Computed values

[r2SCAN+rVV10] Cu2Al2Te3S in C2: bulk modulus K = 65 GPa
[r²SCAN] orthorhombic B4TcV3 in #44: bulk modulus K = 303 GPa
[PBEsol] hexagonal ZrN (zirconium mononitride) in #194: bulk modulus K = 267 GPa [experiment: ZrN (cubic rocksalt, Fm-3m): bulk modulus = 249 GPa]
[r2SCAN+U] tetragonal O7Sr3TiV in #107: bulk modulus K = 149 GPa
[r2SCAN+rVV10] monoclinic As3Cd2PSn2 in #5: bulk modulus K = 60 GPa
[r2SCAN+rVV10] TlGaS in P31m: bulk modulus K = 37 GPa
[r²SCAN] orthorhombic Ga3PdSr in #63: bulk modulus K = 75 GPa
[r²SCAN] V3MnIr4 in Cmmm: bulk modulus K = 255 GPa
[r²SCAN] orthorhombic IrMoNi2 in #62: bulk modulus K = 286 GPa
[r²SCAN] half-Heusler CuMgSn: bulk modulus K = 73 GPa
[r²SCAN] tetragonal CoOs3Ti8 in #123: bulk modulus K = 173 GPa
[r2SCAN+D4] trigonal iridium ditelluride: bulk modulus K = 62 GPa [experiment: bulk modulus = 126 GPa]
[r2SCAN+rVV10] tetragonal Au2Nb3 in #139: bulk modulus K = 194 GPa
[PBEsol] monoclinic As3SbTe6 in #8: bulk modulus K = 29 GPa
[PBEsol] orthorhombic ZrB (zirconium monoboride) in #63: bulk modulus K = 177 GPa
[r2SCAN+rVV10] cubic MgSn3 in #221: bulk modulus K = 53 GPa
[r²SCAN] orthorhombic Li2MnN2 in #72: bulk modulus K = 91 GPa
[r²SCAN] tetragonal AgN2Ta in #122: bulk modulus K = 120 GPa
[r2SCAN+U] Mg24Ni7CoO32 in Pm-3m: bulk modulus K = 177 GPa
[r2SCAN+rVV10] Ge2AsTe3 in Immm: bulk modulus K = 60 GPa
[r²SCAN] hexagonal Ga4LiY in #187: bulk modulus K = 68 GPa
[r²SCAN] triclinic FeMn3 in #1: bulk modulus K = 75 GPa
[r²SCAN] trigonal BiGeKTe3 in #156: bulk modulus K = 32 GPa
[r²SCAN] triclinic C16Nb7TiZr8 in #2: bulk modulus K = 268 GPa
[r²SCAN] cubic Ba2CaO6Te in #225: bulk modulus K = 118 GPa
[r2SCAN+rVV10] rhombohedral Br4Rb6S in #167: bulk modulus K = 12 GPa
[r2SCAN+rVV10] monoclinic Bi2O10Te2W in #15: bulk modulus K = 63 GPa
[r²SCAN] Nd3B2N4 in Immm: bulk modulus K = 157 GPa
[r2SCAN+rVV10] monoclinic Ag13Zn2 in #12: bulk modulus K = 114 GPa
[r²SCAN] hexagonal AlCuGd in #189: bulk modulus K = 85 GPa
[r²SCAN] BeGeP2 in I-42d: bulk modulus K = 91 GPa
[r²SCAN] orthorhombic GeTa in #62: bulk modulus K = 161 GPa